First-principles data

| Compound | Symmetry | System | Theory | Remark | Result | measured |
|---|---|---|---|---|---|---|
| MoS$_{2}$:P (15% WS$_{2}$, [P] = 10^19.7 cm⁻³, growth temperature 650 °C, anion share 0.7) | - | - | Our DFT code (r2SCAN) | - | log10 of the holes per cm³ 19.22; log10 of the compensating charge per cm³ 12.65; log10 of the solubility per cm³ 17.36; supersaturation 0.709 eV | - |
| GaRuAc$_{2}$ (001) surface | Pmmn, No. 59 | - | r2SCAN+rVV10 | - | surface energy 0.67 J/m² | - |
| AgSrAs | P4/nmm, No. 129 | - | r2SCAN+rVV10 | - | density 6.21 g/cm³; cohesive energy 3.57 eV/atom | - |
| LaRhSi3 | I4mm | - | r2SCAN | - | energy of formation -0.86 eV per atom | - |
| PtP$_{2}$S$_{6}$ | C2, No. 5 | - | vdW-DF3-opt2 | - | energy of formation -0.25 eV per atom | - |
| BiMgAsTe4 | C2/m | - | r2SCAN+rVV10 | - | density 6.15 g/cm³; cohesive energy 2.83 eV/atom | - |
| PbPt$_{2}$Y$_{2}$Gd$_{3}$ | Fmm2, No. 42 | $\mathrm{H_{i}}$ | r2SCAN | - | binding energy of one added H atom 1.09 eV; volume that one added H atom takes up 0.8 Å³; change of the cell's net moment with one H atom added -0.30 μB | - |
| ScOBr (scandium oxybromide) | P4/nmm, No. 129 | - | HSE06+D3 | - | computed least direct gap 3.60 eV; density 3.43 g/cm³; energy above competing phases 204 meV/atom | - |
| Mg$_{2}$SeS | P4/mmm, No. 123 | - | r2SCAN+rVV10 | - | volume 18.9 Å³ per atom | - |
| GaP:Cd (N_Cd = 1×10¹⁵ cm⁻³, ε = +0.5%) | - | - | VASP (r2SCAN) | - | binding energy 66.1 meV; rms radius 1.82 nm; freeze-out temperature 110 K | - |
| Ge, doped with 10^15.1 cm⁻³ Ga, grown at 700 °C with 10^−2 bar of hydrogen, annealed at 675 °C | - | - | VASP (PBEsol with hybrid band edges) | - | log10 of the holes per cm³ 15.10; log10 of the solubility per cm³ 20.49 | - |
| Na8(O2)(PO4)2 | C2/m | - | HSE06 | - | computed band gap 4.53 eV | - |
| BaGeTeO$_{6}$ | P312, No. 149 | - | HSE06 | - | computed band gap 5.08 eV | - |
| PbPt$_{2}$La$_{2}$ | P4/mbm, No. 127 | - | r2SCAN | - | net moment 0.00 μB per atom | - |
| Cr$_{3}$O$_{2}$Cl$_{2}$ | C2/m, No. 12 | - | r2SCAN+U+rVV10 | the magnetic order is undecided | net moment 0.57 μB per atom | - |
| PbCd$_{2}$Au$_{2}$ | I4/mmm, No. 139 | - | r2SCAN | - | volume 21.8 Å³ per atom | - |
| copper-doped SnS with a dopant concentration of 10^19.6 cm⁻³, grown at 500 °C and anion share 0.98 | - | - | VASP (PBEsol) | - | log10 of the holes per cm³ 19.80; log10 of the compensating charge per cm³ 17.03; supersaturation 0.0377 eV | - |
| PaBaF$_{7}$ | P2$_{1}$/m, No. 11 | - | r2SCAN | - | volume 15.7 Å³ per atom | - |
| LiCaAlF6 | P-31c | - | HSE06 | - | computed least direct gap 10.26 eV | band gap = 12.65 eV (Li2ZrF6 type) |
| PbCaCl$_{4}$ | C2/m, No. 12 | - | vdW-DF-cx | - | density 3.61 g/cm³; energy above competing phases 44 meV/atom | - |
| Sn$_{2}$GaPt$_{2}$ | P6$_{3}$/mmc, No. 194 | - | r2SCAN | - | density 11.34 g/cm³; energy above competing phases 88 meV/atom; cohesive energy 4.62 eV/atom; states at Fermi level 0.31 per eV per atom | - |
| CaPdF4 | I4/mcm | - | HSE06 | - | band gap by HSE06 3.43 eV | - |
| HfO2: the (−111) surface of monoclinic HfO2 with 1 C, 1 O and 2 H added, structure 5c2868 | - | - | Our DFT code (PBEsol) | - | energy from the start -1.37 eV | - |
| PtSrSi (110) surface | P2$_{1}$3, No. 198 | - | r2SCAN | - | work function 2.45 eV | - |
| Li5O2(OH) | P-1 | - | r2SCAN | - | energy of formation -1.84 eV per atom | - |
| Rb2U2O7 | P21/c | - | r2SCAN | - | energy of formation -3.05 eV per atom | Rb2U2O7 (phase not stated): formation enthalpy = -3232 kJ/mol, or -3.0452 eV/atom (298.15 K, solution calorimetry) |
| H$_{2}$N-Si-NH-Si-OH dimer configuration (strain ε = −2%) | - | - | PBE | - | strain and crowding energy 0.11 eV per dimer | - |
| V$_{2}$TiC | I4/mmm, No. 139 | - | r2SCAN+rVV10 | - | net moment 0.09 μB per atom | - |
| OV (q = 0) in 3C-SiC with strain components (+0.15%, +0.15%, −2%) | - | - | Our DFT code (PBE) | - | zero-phonon line 1.315 eV; Huang-Rhys factor S 0.961; radiative lifetime 29.5 ns | - |
| delafossite AgYbO$_{2}$ | - | - | r2SCAN | the magnetic order is undecided | net moment 0.00 μB per atom | - |
| Ta$_{2}$ThO$_{4}$N$_{2}$ | C2/m, No. 12 | - | vdW-DF3-opt2 | - | density 9.21 g/cm³; energy above competing phases 53 meV/atom | - |
| W$_{2}$CsP$_{2}$ (001) surface | I4/mmm, No. 139 | - | PBE | - | surface energy 0.21 J/m² | - |